First-principles data

## a single Rh adatom on Si(100)-(2×1), with one Cl on each dimer atom, including any reaction with the surface
HSE06+D3(BJ)//r2SCAN+rVV10 results
remark: the same calculation in r2SCAN+rVV10 missed its lab check; an atom lies within the surface; it reacts with the surface, and a lower structure may well be missing
energy gain on adsorption of an isolated atom, E(slab) + E(free atom) − E(adatom/slab): 4.46 eV